According to r2SCAN+rVV10 on rescaled rev-vdW-DF2 geometries, one molybdenum atom substituting for silicon in the uppermost plane of the silicon-terminated (112) face of tetragonal WSi₂ (remark: the same calculation in rev-vdW-DF2 missed its lab check on pure metals) has an energy to replace one silicon atom with molybdenum using the elemental solids as reservoirs of 1.98 eV and a solute segregation energy (zero at the corresponding site 4.4 Å deep, negative where this site is more stable) of -0.28 eV.
According to r2SCAN+rVV10 on rescaled rev-vdW-DF2 geometries, Al/Ni-terminated NiAl(110) with one Ni atom 0.2 Å below the surface replaced by In (In does not stay on-site when relaxed) (remark: the same calculation in rev-vdW-DF2 missed its lab check on pure metals) has a substitution energy of In for Ni (In referenced to gas-phase InH₃ minus 3/2 H₂, Ni to ferromagnetic bulk Ni) of -1.81 eV and a solute segregation energy (zero at the corresponding site 4.2 Å deep, negative where this site is more stable) of -3.08 eV.
According to RPBE on rescaled rev-vdW-DF2 geometries, Nb(110) with one top-layer Nb atom replaced by Si (remark: the same calculation in rev-vdW-DF2 missed its lab check on pure metals) has an energy to replace one niobium atom with silicon using the elemental solids as reservoirs of -1.31 eV and a solute segregation energy (zero at the corresponding site 4.6 Å deep, negative where this site is more stable) of -0.27 eV.
At the RPBE on rescaled rev-vdW-DF2 geometries level, a single molybdenum solute atom on a substitutional site 1.8 Å below the (100) surface of rhodium (remark: the same calculation in rev-vdW-DF2 missed its lab check on pure metals) shows an energy to replace one rhodium atom with molybdenum using the elemental solids as reservoirs of -1.24 eV and a solute segregation energy (zero at the corresponding site 3.7 Å deep, negative where this site is more stable) of -0.46 eV.
At the RPBE on rescaled rev-vdW-DF2 geometries level, Ni in place of one Si atom 3.1 Å below the Si-terminated PtSi(011) surface (axes b < a < c, Ni relaxes off the site) (remark: the same calculation in rev-vdW-DF2 missed its lab check on pure metals) shows a Ni-for-Si replacement energy (reference states: ferromagnetic solid for Ni, elemental solid for Si) of 0.94 eV and a solute segregation energy (zero at the corresponding site 5.1 Å deep, negative where this site is more stable) of 0.03 eV.
At the rev-vdW-DF2 level, a single Ir_Si defect 1.5 Å beneath the Si-terminated CoSi₂(111) surface (remark: this method missed its lab check on pure metals; the thin clean slab is slightly more stable with its upper planes slid) shows an energy to replace one silicon atom with iridium using the elemental solids as reservoirs of 0.65 eV and a solute segregation energy (zero at the corresponding site 6.1 Å deep, negative where this site is more stable) of 0.29 eV.
According to BEEF-vdW on rescaled rev-vdW-DF2 geometries, Ni/Si-terminated NiSi(111) with one Ni atom 4.0 Å below the surface replaced by Si (cell edges b₀ < a₀ < c₀) (remark: the same calculation in rev-vdW-DF2 missed its lab check on pure metals) has an E_sub (Si from Si(s), Ni to FM Ni(s)) of 2.28 eV.
According to r2SCAN+rVV10 on rescaled rev-vdW-DF2 geometries, W in place of one Co atom 4.1 Å below the Al/Co-terminated CoAl(110) surface (remark: the same calculation in rev-vdW-DF2 missed its lab check on pure metals; the slab may have a lower magnetic state) has an E_sub (W from W(s), Co to FM Co(s)) of 3.27 eV.